Computed values

Ge7CF32 (space group I-43m) | optB86b-vdW | magnetic moment 0.00 μ_B/atom
SrIr2Zn9 (space group I41/amd, tetragonal) | DFT-r2SCAN | magnetic moment 0.00 μ_B/atom
BaLa17Sc6O36 (space group P1, triclinic) | DFT-r2SCAN (remark: the magnetic order is undecided) | magnetic moment 0.02 μ_B/atom
CdZn3S4 (space group I-42m) | HSE06+D3 | magnetic moment 0.00 μ_B/atom
Hf2Pt9Cd (space group P4/mmm, tetragonal) | DFT-r2SCAN | magnetic moment 0.00 μ_B/atom
Al3GeCN3 (space group Pm) | DFT-HSE06 | magnetic moment 0.00 μ_B/atom
Sc3InS6 (space group Fdd2, orthorhombic) | r²SCAN+rVV10 | magnetic moment 0.00 μ_B/atom
Na2CuAl2 (space group R-3m, rhombohedral) | DFT-r2SCAN | magnetic moment 0.00 μ_B/atom
KDyS2 (space group R-3m, rhombohedral) | r²SCAN+rVV10 (remark: 4f moments left out) | magnetic moment 0.00 μ_B/atom
BaCu3O4 (space group Cmmm, orthorhombic) | DFT-r2SCAN | magnetic moment 0.00 μ_B/atom
NaPd2Ag (space group I4/mmm, tetragonal) | DFT-r2SCAN | magnetic moment 0.00 μ_B/atom
Co3MnO8 (space group P63mc, hexagonal) | DFT-HSE06 | magnetic moment 0.00 μ_B/atom
Ba3Zr2O6 (space group I4/mmm, tetragonal) | DFT-r2SCAN | magnetic moment 0.00 μ_B/atom
CaMgTi2O6 (space group R3, rhombohedral) | DFT-r2SCAN | magnetic moment 0.00 μ_B/atom
Mg16Zn8PoSe15S8 (space group P1, triclinic) | r²SCANh | magnetic moment 0.00 μ_B/atom
Hf2ZrSb (space group Cmcm, orthorhombic) | DFT-r2SCAN | magnetic moment 0.00 μ_B/atom
AgCuGa2Te2Se2 (space group C2, monoclinic) | r²SCAN+rVV10 | magnetic moment 0.00 μ_B/atom
Rh16W7O44(ClO4) (space group Fmmm) | DFT-r2SCAN (remark: the magnetic order is undecided) | magnetic moment 0.03 μ_B/atom
CaNi2Si3 (space group C2/m, monoclinic) | DFT-r2SCAN | magnetic moment 0.00 μ_B/atom
CaTi3N4 (space group Pm-3m, cubic) | r²SCAN+rVV10 | magnetic moment 0.00 μ_B/atom
TlNbB2O6 (space group Pna21) | DFT-r2SCAN | magnetic moment 0.00 μ_B/atom
tau-boride Hf2Co21B6 | DFT-r2SCAN | magnetic moment 0.95 μ_B/atom
Ba3PdZn2 (space group C2/m, monoclinic) | DFT-r2SCAN | magnetic moment 0.00 μ_B/atom
YAlN2 (space group Pmc21) | DFT-HSE06 | magnetic moment 0.00 μ_B/atom